Calculated properties

## LaTeF (P4/nmm, #129), As_Te, 1/8 substitution
PBE results
remark: doubtful: the moment doesn't fit the electron count, so bands are partly filled on this k-mesh
net spin moment of the cell: 0.556 μB
largest spin moment on one atom: 0.210 μB

## Ba2HfZrO6 (P4/mmm, #123), N_O (next to 2 Zr), 1/18 substitution
LDA results
net spin moment of the cell: 1 μB
largest spin moment on one atom: 0.732 μB

## ordered InSe0.5S0.5 (P3m1, #156), Cd_In (site 3 of 4), 1/16 substitution
LDA results
remark: doubtful
net spin moment of the cell: 0.476 μB
largest spin moment on one atom: 0.040 μB

## rock salt MgO, Cu_Mg, 1/16 substitution
PBEsol results
net spin moment of the cell: 0.999 μB
largest spin moment on one atom: 0.602 μB

## Al6SbAs5 (P31m, #157), V_As[0] (site 1 of 2), 36-atom simulation cell
PBEsol results
remark: doubtful: the moment doesn't fit the electron count, so bands are partly filled on this k-mesh
net spin moment of the cell: 0.776 μB
largest spin moment on one atom: 0.039 μB

## In3Ga2AlN6 (Cm, #8), V_Ga[0] (site 2 of 2), 36-atom simulation cell
PBEsol results
remark: doubtful: the moment doesn't fit the electron count, so bands are partly filled on this k-mesh
net spin moment of the cell: 2.876 μB
largest spin moment on one atom: 0.474 μB

## MgCr2O4 (I41/amd, #141), Ag_Mg, 1/4 substitution
PBEsol results
remark: doubtful
net spin moment of the cell: 0.000 μB
largest spin moment on one atom: 2.218 μB

## RbNiCl3 (P63/mmc, #194), Ni_i[0], 30-atom simulation cell
r2SCAN results
net spin moment of the cell: 12 μB
largest spin moment on one atom: 1.567 μB

## GeSiO4 (P-421m), N substituting for O (next to 2 Ge and 1 Si), 3.12% N
PBEsol results
net spin moment of the cell: 1 μB

## In4AlP5 (Cm), neutral P vacancy (site 1 of 5), 30-atom cell
HSE06 results
remark: doubtful
net spin moment of the cell: 0.500 μB
largest spin moment on one atom: 0.053 μB

## LiHS (Pmc21, #26), V_H[0] (site 2 of 2), 24-atom simulation cell
mBJ results
net spin moment of the cell: 1 μB
largest spin moment on one atom: 0.480 μB

## Si6C5Ge (R3, #146), V_C[0] (site 3 of 3), 24-atom simulation cell
PBE results
remark: doubtful: the moment doesn't fit the electron count, so bands are partly filled on this k-mesh
net spin moment of the cell: 1.071 μB
largest spin moment on one atom: 0.090 μB